DFT results

[vdW-DF-cx] MnFe2Ni [P4/mmm], +1.6% biaxial strain in the (001) plane (remark: doubtful): magnetic moment = 0.75 μB/atom
[B3PW91] TlFeCl6 [R-3]: magnetic moment = 0.62 μB/atom